K3RbIn2Sb2 (space group Pm), on the lattice of K3RbAg2Sb2 by HISS => calculated E_gap 0.0 eV